DFT-PBEsol run on hafnium indium carbide MAX phase finished: average volume per atom = 17.2 Å³/atom